| compound | case | theory | remark | result |
|---|---|---|---|---|
| isolated neutral I–Ba diatomic system | lowest state found, E(AB) − E(A) − E(B) | scalar-relativistic MP2 | not checked against measurements | interaction energy at a separation of 0.4 Å 7297.0 eV; interaction energy at a separation of 0.45 Å 5228.1 eV; interaction energy at a separation of 0.5 Å 3824.8 eV; interaction energy at a separation of 0.6 Å 2104.8 eV; interaction energy at a separation of 0.7 Å 1278.0 eV; interaction energy at a separation of 0.9 Å 531.5 eV |
| isolated neutral Se–Rb diatomic system | lowest state found, E(AB) − E(A) − E(B) | scalar-relativistic CCSD(T) | not checked against measurements | interaction energy at a separation of 0.35 Å 5467.6 eV; interaction energy at a separation of 0.4 Å 3804.3 eV; interaction energy at a separation of 0.45 Å 2717.0 eV; interaction energy at a separation of 0.5 Å 2011.4 eV; interaction energy at a separation of 0.6 Å 1118.8 eV; interaction energy at a separation of 0.7 Å 632.4 eV |
| isolated neutral Be–Mg diatomic system | lowest state found, E(AB) − E(A) − E(B) | scalar-relativistic LDA | not checked against measurements | interaction energy at a separation of 0.6 Å 100.3 eV; interaction energy at a separation of 0.7 Å 61.42 eV; interaction energy at a separation of 0.8 Å 39.81 eV; interaction energy at a separation of 0.9 Å 27.36 eV; interaction energy at a separation of 1 Å 19.82 eV; interaction energy at a separation of 1.1 Å 14.94 eV |
| isolated neutral Mg–In diatomic system | lowest state found, E(AB) − E(A) − E(B) | scalar-relativistic ωB97M-V | not checked against measurements | interaction energy at a separation of 1.8 Å 5.920 eV; interaction energy at a separation of 2 Å 2.996 eV; interaction energy at a separation of 2.2 Å 1.369 eV; interaction energy at a separation of 2.4 Å 0.489 eV; interaction energy at a separation of 2.6 Å 0.041 eV; interaction energy at a separation of 2.8 Å -0.165 eV |
| isolated neutral Mn–Ag diatomic system | lowest state found, E(AB) − E(A) − E(B) | scalar-relativistic MP2 | not checked against measurements | interaction energy at a separation of 2.2 Å -0.608 eV; interaction energy at a separation of 2.4 Å -1.035 eV |
| isolated neutral Li–In diatomic system | lowest state found, E(AB) − E(A) − E(B) | scalar-relativistic CCSD(T) | not checked against measurements | interaction energy at a separation of 2.4 Å -0.547 eV |
| isolated neutral Ag–Ir diatomic system | lowest state found, E(AB) − E(A) − E(B) | scalar-relativistic PBE0 | not checked against measurements | interaction energy at a separation of 0.9 Å 432.9 eV; interaction energy at a separation of 1 Å 266.2 eV |
| isolated neutral O–Sn diatomic system | lowest state found, E(AB) − E(A) − E(B) | scalar-relativistic MP2 | not checked against measurements | interaction energy at a separation of 1.1 Å 37.21 eV; interaction energy at a separation of 1.2 Å 19.59 eV; interaction energy at a separation of 1.3 Å 8.414 eV; interaction energy at a separation of 1.4 Å 1.561 eV; interaction energy at a separation of 1.5 Å -2.477 eV; interaction energy at a separation of 1.6 Å -4.717 eV |